Relaxed structures from a DFT study of SiF3 adsorbed on Si-terminated Mo3Si(110) precovered with 14.8 Si per nm²

They can include metastable forms and reference structures, such as a clean host or a free molecule. Learned potentials proposed many of the starting structures, and made any amorphous part.

A slab (F3Mo48Si45), relaxed in rev-vdW-DF2 with the first 32 atoms held:
96
Lattice="11.9807 0 0 -3.9936 11.2955 0 0 0 25" pbc="T T F"
Si 5.99 0 6
Si 9.984 1.412 6
Si 1.997 2.824 6
Si 5.99 4.236 6
Si -1.997 5.648 6
Si 1.997 7.06 6
Si 5.99 8.472 6
Si -1.997 9.884 6
Mo 0.499 0.706 6.865
Mo 3.494 0.706 6.865
Mo -0.499 3.53 6.865
Mo 8.486 3.53 6.865
Mo 4.493 6.354 6.865
Mo 7.488 6.354 6.865
Mo 0.499 9.178 6.865
Mo 3.494 9.178 6.865
Mo 7.987 0.706 7.729
Mo 5.99 2.118 7.729
Mo 3.994 3.53 7.729
Mo 1.997 4.942 7.729
Mo 0 6.354 7.729
Mo -1.997 7.766 7.729
Mo 7.987 9.178 7.729
Mo 5.99 10.589 7.729
Mo 1.498 2.118 8.594
Mo 10.483 2.118 8.594
Mo 6.489 4.942 8.594
Mo 9.485 4.942 8.594
Mo 2.496 7.766 8.594
Mo 5.491 7.766 8.594
Mo -1.498 10.589 8.594
Mo 1.498 10.589 8.594
Si 3.999 1.407 9.431
Si 0.002 4.239 9.441
Si 3.996 5.624 9.427
Si 0.001 8.485 9.421
Si 3.985 9.89 9.433
Si 7.977 11.294 9.433
Si 7.999 2.831 9.476
Si 7.989 7.064 9.467
Mo 9.422 0.638 10.323
Mo 6.543 0.77 10.321
Mo 5.477 3.469 10.321
Mo 1.482 6.308 10.334
Mo -1.468 6.414 10.311
Mo -2.532 9.126 10.333
Mo 6.533 9.227 10.314
Mo 2.535 3.58 10.355
Mo 1.972 0.73 11.088
Mo -0.012 2.13 11.136
Mo 5.984 6.365 11.143
Mo 3.984 7.761 11.053
Mo 1.987 9.149 11.139
Mo 9.964 3.545 11.177
Mo 7.975 4.958 11.194
Mo -0.013 10.606 11.17
Mo 4.366 2.011 12.122
Mo 0.421 4.793 12.129
Mo -0.381 7.87 12.076
Mo 7.646 10.706 12.134
Mo 3.637 5.123 12.155
Mo 4.351 10.414 12.185
Mo 7.543 2.186 12.331
Mo 8.373 7.68 12.273
Si 6.013 0.027 12.665
Si 9.981 1.245 12.661
Si 5.949 4.147 12.743
Si -1.921 5.792 12.718
Si 5.962 8.532 12.663
Si -2.001 9.769 12.746
Si 2.033 2.926 12.797
Si 1.988 6.989 12.783
Si 3.573 0.162 13.704
Si 1.228 0.815 13.677
Si -0.925 3.209 13.695
Si 8.754 3.851 13.839
Si 5.22 6.452 13.789
Si 2.654 9.103 13.764
Si 7.593 5.929 13.95
Si 0.001 6.329 14.234
Si 5.696 1.973 14.305
Si 3.911 3.59 14.332
Si 7.481 9.343 14.371
Si 8.614 0.365 14.479
Si -1.043 8.436 14.596
Si 11.123 0.428 14.735
Si 4.864 9.238 14.747
Si 0.986 4.178 14.782
Si 3.096 5.859 14.755
Si 0.797 9.921 15.044
Si 8.758 7.611 15.22
Si 7.709 2.319 15.415
Si 1.194 10.641 17.227
F 2.713 11.05 17.512
F 4.292 0.618 17.585
F 0.829 9.508 18.289

A slab (F3Mo48Si45), relaxed in rev-vdW-DF2 with the first 32 atoms held:
96
Lattice="11.9807 0 0 -3.9936 11.2955 0 0 0 25" pbc="T T F"
Si 5.99 0 6
Si 9.984 1.412 6
Si 1.997 2.824 6
Si 5.99 4.236 6
Si -1.997 5.648 6
Si 1.997 7.06 6
Si 5.99 8.472 6
Si -1.997 9.884 6
Mo 0.499 0.706 6.865
Mo 3.494 0.706 6.865
Mo -0.499 3.53 6.865
Mo 8.486 3.53 6.865
Mo 4.493 6.354 6.865
Mo 7.488 6.354 6.865
Mo 0.499 9.178 6.865
Mo 3.494 9.178 6.865
Mo 7.987 0.706 7.729
Mo 5.99 2.118 7.729
Mo 3.994 3.53 7.729
Mo 1.997 4.942 7.729
Mo 0 6.354 7.729
Mo -1.997 7.766 7.729
Mo 7.987 9.178 7.729
Mo 5.99 10.589 7.729
Mo 1.498 2.118 8.594
Mo 10.483 2.118 8.594
Mo 6.489 4.942 8.594
Mo 9.485 4.942 8.594
Mo 2.496 7.766 8.594
Mo 5.491 7.766 8.594
Mo -1.498 10.589 8.594
Mo 1.498 10.589 8.594
Si 0.005 0.002 9.435
Si 3.984 1.394 9.445
Si -0.008 4.234 9.445
Si 3.996 5.657 9.434
Si 3.994 9.881 9.435
Si 7.982 2.832 9.467
Si 7.984 7.053 9.466
Si -0.006 8.48 9.461
Mo 9.429 0.658 10.303
Mo 6.526 0.762 10.322
Mo 5.465 3.483 10.31
Mo 2.516 3.588 10.299
Mo 1.451 6.312 10.306
Mo -1.477 6.391 10.318
Mo -2.522 9.118 10.321
Mo 6.524 9.223 10.315
Mo 0.017 2.117 11.135
Mo 9.974 3.508 11.138
Mo 4.038 7.767 11.146
Mo 2.026 9.158 11.101
Mo 1.992 0.688 11.164
Mo 8.008 4.937 11.216
Mo 6.006 6.343 11.154
Mo 0.024 10.576 11.215
Mo 4.358 2.004 12.107
Mo 0.392 4.815 12.149
Mo 3.613 5.081 12.1
Mo 7.619 10.725 12.105
Mo 8.382 7.649 12.222
Mo -0.384 7.846 12.194
Mo 4.392 10.469 12.151
Mo 7.52 2.179 12.291
Si 6.051 0.039 12.71
Si 10.001 1.292 12.659
Si 2.07 3.01 12.722
Si 5.911 4.096 12.741
Si 2.016 6.964 12.678
Si -2.019 9.736 12.726
Si -1.905 5.787 12.78
Si 6.08 8.673 12.758
Si -1.126 3.386 13.624
Si 4.851 6.759 13.65
Si 3.244 0.375 13.727
Si 0.933 1.079 13.678
Si 7.116 5.996 13.684
Si 2.85 9.041 13.662
Si 8.555 4.006 13.774
Si 0.522 9.609 13.857
Si 4.032 3.658 14.283
Si 8.158 9.426 14.318
Si 8.573 0.509 14.41
Si 5.533 1.73 14.403
Si 0.543 6.131 14.376
Si 9.054 7.273 14.736
Si 11.069 0.192 14.844
Si 0.901 3.673 14.771
Si 3.051 5.803 14.826
Si 4.894 9.381 14.778
Si -0.67 7.971 15.068
Si 7.586 2.431 15.32
Si 7.994 6.851 16.779
F 6.421 7.134 16.867
F 8.194 5.336 17.25
F 8.674 7.759 17.904

A slab (F3Mo48Si45), relaxed in rev-vdW-DF2 with the first 32 atoms held:
96
Lattice="11.9807 0 0 -3.9936 11.2955 0 0 0 25" pbc="T T F"
Si 5.99 0 6
Si 9.984 1.412 6
Si 1.997 2.824 6
Si 5.99 4.236 6
Si -1.997 5.648 6
Si 1.997 7.06 6
Si 5.99 8.472 6
Si -1.997 9.884 6
Mo 0.499 0.706 6.865
Mo 3.494 0.706 6.865
Mo -0.499 3.53 6.865
Mo 8.486 3.53 6.865
Mo 4.493 6.354 6.865
Mo 7.488 6.354 6.865
Mo 0.499 9.178 6.865
Mo 3.494 9.178 6.865
Mo 7.987 0.706 7.729
Mo 5.99 2.118 7.729
Mo 3.994 3.53 7.729
Mo 1.997 4.942 7.729
Mo 0 6.354 7.729
Mo -1.997 7.766 7.729
Mo 7.987 9.178 7.729
Mo 5.99 10.589 7.729
Mo 1.498 2.118 8.594
Mo 10.483 2.118 8.594
Mo 6.489 4.942 8.594
Mo 9.485 4.942 8.594
Mo 2.496 7.766 8.594
Mo 5.491 7.766 8.594
Mo -1.498 10.589 8.594
Mo 1.498 10.589 8.594
Si -0.002 0.003 9.444
Si 3.982 1.403 9.449
Si -0.002 4.227 9.445
Si 7.994 7.04 9.442
Si 3.982 9.884 9.433
Si 7.991 2.838 9.457
Si 4 5.652 9.451
Si 0.004 8.468 9.457
Mo 9.453 0.669 10.322
Mo 6.506 0.755 10.297
Mo 5.462 3.487 10.308
Mo 2.548 3.584 10.296
Mo 1.457 6.3 10.287
Mo -1.463 6.407 10.33
Mo -2.524 9.129 10.305
Mo 6.495 9.215 10.327
Mo 9.995 3.537 11.13
Mo 5.999 6.363 11.122
Mo 4.013 7.754 11.135
Mo 2 0.691 11.159
Mo -0.003 2.12 11.18
Mo 2.001 9.163 11.187
Mo -0.002 10.563 11.175
Mo 7.982 4.932 11.252
Mo 4.409 2.012 12.136
Mo 7.617 2.212 12.135
Mo 0.38 4.863 12.132
Mo 8.35 7.675 12.104
Mo 4.357 10.431 12.1
Mo 7.579 10.708 12.099
Mo 3.58 5.06 12.208
Mo -0.397 7.895 12.223
Si 1.969 6.944 12.649
Si 6.006 0.142 12.713
Si 2.022 2.988 12.662
Si 9.882 1.212 12.797
Si 5.881 4.074 12.751
Si -1.921 5.811 12.762
Si 6.005 8.642 12.815
Si -2.073 9.734 12.753
Si 0.892 1.04 13.642
Si -0.789 3.108 13.616
Si 5.065 6.589 13.621
Si 3.204 0.39 13.666
Si 8.911 3.838 13.673
Si 7.299 5.873 13.728
Si 2.914 9.002 13.762
Si 0.606 9.677 13.794
Si 7.721 0.685 14.282
Si 8.031 9.25 14.259
Si 0.34 6.371 14.362
Si 3.046 4.011 14.587
Si 6.896 2.975 14.69
Si 9.096 7.134 14.65
Si 11.013 0.099 14.771
Si 4.546 2.213 14.786
Si 3.016 6.455 14.802
Si 4.843 9.941 14.801
Si 0.667 4.172 15.101
Si -0.744 8.261 15.137
Si 4.306 1.001 16.769
F 1.246 11.002 16.863
F 2.816 0.511 17.079
F 4.724 1.945 17.988

A slab (F3Mo48Si45), relaxed in rev-vdW-DF2 with the first 32 atoms held:
96
Lattice="11.9807 0 0 -3.9936 11.2955 0 0 0 25" pbc="T T F"
Si 5.99 0 6
Si 9.984 1.412 6
Si 1.997 2.824 6
Si 5.99 4.236 6
Si -1.997 5.648 6
Si 1.997 7.06 6
Si 5.99 8.472 6
Si -1.997 9.884 6
Mo 0.499 0.706 6.865
Mo 3.494 0.706 6.865
Mo -0.499 3.53 6.865
Mo 8.486 3.53 6.865
Mo 4.493 6.354 6.865
Mo 7.488 6.354 6.865
Mo 0.499 9.178 6.865
Mo 3.494 9.178 6.865
Mo 7.987 0.706 7.729
Mo 5.99 2.118 7.729
Mo 3.994 3.53 7.729
Mo 1.997 4.942 7.729
Mo 0 6.354 7.729
Mo -1.997 7.766 7.729
Mo 7.987 9.178 7.729
Mo 5.99 10.589 7.729
Mo 1.498 2.118 8.594
Mo 10.483 2.118 8.594
Mo 6.489 4.942 8.594
Mo 9.485 4.942 8.594
Mo 2.496 7.766 8.594
Mo 5.491 7.766 8.594
Mo -1.498 10.589 8.594
Mo 1.498 10.589 8.594
Si -0.003 0.007 9.437
Si 0 4.236 9.431
Si 4.009 5.649 9.444
Si -0.001 8.488 9.433
Si 3.992 9.883 9.445
Si 4 1.398 9.459
Si 7.989 2.825 9.466
Si 7.977 7.053 9.469
Mo 9.434 0.664 10.304
Mo 6.509 0.755 10.33
Mo 5.467 3.476 10.302
Mo 2.533 3.567 10.33
Mo 1.48 6.297 10.322
Mo -1.479 6.408 10.306
Mo -2.54 9.115 10.318
Mo 6.534 9.222 10.293
Mo 2.002 0.712 11.106
Mo 0.03 2.12 11.146
Mo 10 3.533 11.14
Mo 3.979 7.765 11.142
Mo 1.995 9.166 11.114
Mo 8.001 4.939 11.167
Mo 6.003 6.36 11.202
Mo 0.008 10.588 11.248
Mo 0.363 4.811 12.103
Mo 3.618 5.092 12.122
Mo -0.369 7.849 12.09
Mo 4.364 10.465 12.137
Mo 7.568 10.714 12.119
Mo 4.378 2.029 12.199
Mo 7.615 2.196 12.225
Mo 8.428 7.676 12.309
Si 9.998 1.311 12.676
Si 5.997 4.108 12.694
Si -1.964 5.743 12.734
Si 5.986 8.617 12.659
Si -2.117 9.809 12.696
Si 6.075 0.135 12.784
Si 2.065 3.017 12.793
Si 1.951 6.893 12.787
Si 3.15 0.345 13.645
Si 0.884 1.076 13.594
Si 2.917 8.933 13.621
Si -1.109 3.378 13.711
Si 5.016 6.612 13.733
Si 0.614 9.627 13.742
Si 7.34 5.976 13.848
Si 8.519 3.906 13.894
Si 4.297 3.758 14.311
Si -0.053 6.261 14.261
Si 8.517 0.484 14.387
Si -1.449 8.252 14.433
Si 7.485 9.383 14.404
Si 5.167 1.556 14.687
Si 0.929 4.078 14.739
Si 3.055 5.745 14.799
Si 4.913 9.399 14.79
Si 11.023 0.397 14.878
Si 7.364 2.309 15.192
Si 8.477 7.495 15.331
Si 4.005 1.11 16.682
F 2.488 1.616 16.765
F -0.023 10.848 17.051
F 4.779 1.827 17.883

A slab (Mo48Si44), relaxed in rev-vdW-DF2 with the first 32 atoms held:
92
Lattice="11.9807 0 0 -3.9936 11.2955 0 0 0 25" pbc="T T F"
Si 5.99 0 6
Si 9.984 1.412 6
Si 1.997 2.824 6
Si 5.99 4.236 6
Si -1.997 5.648 6
Si 1.997 7.06 6
Si 5.99 8.472 6
Si -1.997 9.884 6
Mo 0.499 0.706 6.865
Mo 3.494 0.706 6.865
Mo -0.499 3.53 6.865
Mo 8.486 3.53 6.865
Mo 4.493 6.354 6.865
Mo 7.488 6.354 6.865
Mo 0.499 9.178 6.865
Mo 3.494 9.178 6.865
Mo 7.987 0.706 7.729
Mo 5.99 2.118 7.729
Mo 3.994 3.53 7.729
Mo 1.997 4.942 7.729
Mo 0 6.354 7.729
Mo -1.997 7.766 7.729
Mo 7.987 9.178 7.729
Mo 5.99 10.589 7.729
Mo 1.498 2.118 8.594
Mo 10.483 2.118 8.594
Mo 6.489 4.942 8.594
Mo 9.485 4.942 8.594
Mo 2.496 7.766 8.594
Mo 5.491 7.766 8.594
Mo -1.498 10.589 8.594
Mo 1.498 10.589 8.594
Si 4 1.41 9.426
Si -0.002 4.243 9.443
Si 3.993 5.621 9.424
Si 0 8.478 9.418
Si 3.988 9.889 9.426
Si 7.977 11.291 9.434
Si 8.005 2.833 9.482
Si 7.987 7.062 9.464
Mo 9.416 0.634 10.316
Mo 6.547 0.774 10.322
Mo 5.475 3.462 10.326
Mo 1.48 6.302 10.343
Mo -1.466 6.418 10.314
Mo -2.536 9.124 10.325
Mo 6.536 9.231 10.323
Mo 2.533 3.58 10.362
Mo 3.982 7.76 11.049
Mo 1.973 0.733 11.089
Mo -0.01 2.13 11.118
Mo 5.981 6.36 11.132
Mo 1.992 9.152 11.119
Mo -0.012 10.604 11.144
Mo 9.971 3.551 11.212
Mo 7.975 4.961 11.189
Mo 4.367 2.006 12.119
Mo 0.426 4.775 12.148
Mo -0.364 7.871 12.076
Mo 3.632 5.114 12.156
Mo 4.348 10.403 12.178
Mo 7.648 10.723 12.151
Mo 8.364 7.695 12.271
Mo 7.527 2.203 12.353
Si 9.95 1.257 12.631
Si 6.012 0.016 12.652
Si 5.944 4.151 12.739
Si -1.929 5.806 12.712
Si 5.95 8.51 12.67
Si -1.996 9.745 12.733
Si 2.015 2.893 12.803
Si 2.001 7.017 12.783
Si 3.702 0.028 13.741
Si 1.356 0.728 13.7
Si -0.917 3.186 13.787
Si 5.3 6.387 13.796
Si 2.526 9.17 13.828
Si 8.76 3.855 13.881
Si 7.705 5.986 14.068
Si -0.084 6.377 14.234
Si 5.626 1.956 14.332
Si 3.832 3.565 14.338
Si 7.409 9.428 14.387
Si 8.628 0.376 14.483
Si -0.854 8.625 14.632
Si 11.13 0.647 14.674
Si 3.114 5.885 14.723
Si 4.807 9.271 14.709
Si 0.966 4.302 14.807
Si 8.883 7.782 15.088
Si 7.66 2.304 15.404
Si 0.934 10.13 15.454
